With r2SCAN, we obtain for Ca2NiCu3Sn4 (space group P-4m2) a reflection dip wavelength λ_dip of 530 nm and a reflectivity at the dip wavelength of 41 %.
Calculations on Sr3Au4In4 (space group Immm) with r2SCAN yield a reflection dip wavelength λ_dip of 530 nm and a reflectivity at the dip wavelength of 51 %.
With r2SCAN, we obtain for BaCuSi (space group P213) a reflection dip wavelength λ_dip of 690 nm and a reflectivity at the dip wavelength of 42 %.
Calculations on ZrNi4Ga3 (space group R-3m) with r2SCAN yield a reflection dip wavelength λ_dip of 410 nm and a reflectivity at the dip wavelength of 38 %.
With r2SCAN, we obtain for Pd3PtSe4 (space group P42/m) a reflection dip wavelength λ_dip of 440 nm and a reflectivity at the dip wavelength of 35 %.
With r2SCAN, we obtain for Li5Sn2 (space group R-3m) a reflection dip wavelength λ_dip of 690 nm and a reflectivity at the dip wavelength of 30 %.
Calculations on Mg4Ag5Au (space group C2/m) with r2SCAN yield a reflection dip wavelength λ_dip of 580 nm and a reflectivity at the dip wavelength of 72 %.
Calculations on Zr6CoGe2 (space group P-62m) with r2SCAN yield a reflection dip wavelength λ_dip of 410 nm and a reflectivity at the dip wavelength of 44 %.
With r2SCAN+rVV10, we obtain for Cs2AgSnCl6 (space group I4/mmm) a reflection dip wavelength λ_dip of 480 nm and a reflectivity at the dip wavelength of 7 %.
Calculations on CeW2Si2C (space group P4/mmm) with r2SCAN yield a reflection dip wavelength λ_dip of 420 nm and a reflectivity at the dip wavelength of 45 %.
With r2SCAN+rVV10, we obtain for Y5BiTe4 (space group I4/mmm) a reflection dip wavelength λ_dip of 530 nm and a reflectivity at the dip wavelength of 19 %.
Calculations on Nb2RhAl3 (space group P63/mmc) with r2SCAN yield a reflection dip wavelength λ_dip of 560 nm and a reflectivity at the dip wavelength of 49 %.
With r2SCAN, we obtain for Ca3Ga2Ge2 (space group C2/m) a reflection dip wavelength λ_dip of 530 nm and a reflectivity at the dip wavelength of 41 %.
With r2SCAN, we obtain for Ru2ZrGa (space group P4/mmm) a reflection dip wavelength λ_dip of 700 nm and a reflectivity at the dip wavelength of 38 %.
With r2SCAN, we obtain for Sc4PTe3 (space group Cmmm) a reflection dip wavelength λ_dip of 460 nm and a reflectivity at the dip wavelength of 26 %.
With r2SCAN+rVV10, we obtain for RhV2S6 (space group C2/m) a reflection dip wavelength λ_dip of 580 nm and a reflectivity at the dip wavelength of 38 %.